Computed values

At the DFT (PBEsol) level, tetragonal Li5CuO2Te (space group P4/mmm) shows an elastic modulus C33 of 78.24 GPa, an elastic modulus C44 of 15.32 GPa, a ν (Hill average) of 0.304, a longitudinal acoustic velocity (polycrystalline average) of 4.820 km s⁻¹, a speed of sound (shear waves, polycrystal) of 2.558 km s⁻¹ and a Debye temperature Θ_D from the average sound velocity of 350.8 K.

According to PET-OMat-S (machine-learned potential), PbSi5Ge6 (space group C222) has a ΔH_f of 0.1 eV per atom.

According to r²SCAN-L, NbAlF3 (space group Pm-3m) has a ΔH_f of -1.6 eV per atom.

Measurements on SiO2 (amorphous) find an electron mass of 0.5 m_e (film, tunnelling effective mass, thermally grown thin oxide, Fowler-Nordheim tunnelling). According to HSE06 hybrid DFT, triclinic silica (space group P1) (+2% axial strain in the [100] direction) has an average electron effective mass of 0.58 mₑ.

According to r2SCAN meta-GGA, rhombohedral Pt3Te2 (space group R32) (biaxially strained by +1.5% in the (11-20) plane) has a mean atomic volume of 22 Å³/atom.

According to PET-OMat-S (machine-learned potential), rhombohedral VCo3Ge3Si (space group R3) has an elastic modulus C44 of 72.50 GPa, a ν (Hill average) of 0.306, a longitudinal acoustic velocity (polycrystalline average) of 5.695 km s⁻¹, a speed of sound (shear waves, polycrystal) of 3.012 km s⁻¹ and a Debye temperature Θ_D from the average sound velocity of 428.7 K.

At the MACE-MPA-0 (machine-learned potential) level, tetragonal YGaCu2O2Se2 (space group P4mm) shows a lowest zone-center optical phonon frequency (negative if imaginary) of -31.24 cm-1.

According to r²SCAN+D3(BJ), orthorhombic indium selenide chloride (space group Pmmn) has a median photon energy of the optical transitions of 5.588 eV.

According to PET-OMAD-S (machine-learned potential), monoclinic TiAu6In (space group C2/m) has a mean atomic volume of 17 Å³/atom.

At the r2SCAN meta-GGA level, hexagonal PtNi9 (space group P-6m2) (NSP calculation) (remark: doubtful: it includes the strain energy of another functional's geometry) shows a ΔE relative to the ferromagnetic (FM) start of 115.9 meV per Ni atom.

According to DFT (PBEsol), cubic Ta3Sn (space group Pm-3n) (P = 4 GPa) has a D(E) averaged from about 0.2 eV below to about 0.2 eV above E_F of 1.151 states/eV per atom.

At the r2SCAN meta-GGA level, rhombohedral sodium chloride (space group R3m) (biaxially strained by +1.5% in the (11-20) plane) shows an energy difference ΔE with respect to the unstrained lattice of 0.540 meV per atom and an avg. in-plane stress (+ = tension) of 0.249 GPa.